Simulation summary

bare TiC(100), ordered monolayer of the amine C8H19N (R-NH2 → RNH2*, R = octyl) | rev-vdW-DF2 (remark: not checked against measurements; a small difference, which magnifies errors) | incremental reaction energy per added molecule (3.57 → 4.29 nm⁻², negative if exothermic) -1.2 eV | incremental reaction energy per added molecule (4.29 → 5.36 nm⁻², negative if exothermic) -1.2 eV
bare α-Al2O3(1-102), ordered monolayer of the thiol C8H18S (R-SH → RS* + H*, R = octyl, H* on a surface anion) | rev-vdW-DF2 (remark: not checked against measurements; a small difference, which magnifies errors) | incremental reaction energy per added molecule (2.74 → 4.11 nm⁻², negative if exothermic) -2.3 eV
clean (-111) surface of monoclinic ZrO<sub>2</sub>, ordered monolayer of the thiol C11H25NS (R-SH → RS* + H*, R = 11-aminoundecyl, H* on a surface anion) | optB88-vdW on rev-vdW-DF2 geometries (remark: not checked against measurements; a small difference, which magnifies errors; at one density or more, protons moved, so the layer isn't quite the equation's product) | incremental reaction energy per added molecule (2.25 → 4.51 nm⁻², negative if exothermic) -2.2 eV
clean Nb(110), ordered monolayer of the thiol C10H5F17S (R-SH → RS* + ½ H2, R = 1H,1H,2H,2H-perfluorodecyl) | r²SCAN+rVV10 on rev-vdW-DF2 geometries (remark: not checked against measurements; a small difference, which magnifies errors) | incremental reaction energy per added molecule (2.61 → 3.26 nm⁻², negative if exothermic) -4.0 eV | incremental reaction energy per added molecule (3.26 → 3.72 nm⁻², negative if exothermic) -3.8 eV